Crystal  Space group  System  Theory  Remark  Result
Mn2 Sb2 Sr1  P$\bar{3}$m1, trigonal  +2% equibiaxial strain in (0001)  DFT-r2SCAN  not the ground state; doubtful: it relaxed to a cell whose proportions differ from the given one's by over 8%  net moment 1.99 μB/atom
Cu1 Nb2 O6  P$\bar{1}$, triclinic  -  DFT-HSE06  not the ground state; doubtful  hole mass (harmonic mean over directions) 1.193 m_e
TaRh2  Cmmm  +0.8% biaxial strain in the (001) plane  DFT-PBEsol  -  volume 14.8 Å³/atom
Cu1 Ni3 Pt2  C2/m, monoclinic  -  DFT-PBEsol  -  bulk modulus 232 GPa
InAlN2  R-3m  at 10 GPa  DFT-r2SCAN  -  volume 10.0 Å³/atom
Ag2 As1 P1 Sr2  P$\bar{6}$m2, hexagonal  4 GPa  DFT-r2SCAN  without LO-TO splitting  top optical phonon 245 cm-1
BeIn2SnAs2P2  C2  -  HISS+SOC  -  lowest optical phonon at the zone centre (negative if imaginary) 81.94 cm⁻¹
RbBa2O6At  R-3  -  DFT-PBEsol  -  hole mass (harmonic mean over directions) 1.888 m_e; shear modulus (Hill average) 14.52 GPa; Young's modulus (Hill average) 39.73 GPa; elastic constant C11 93.38 GPa; elastic constant C12 42.86 GPa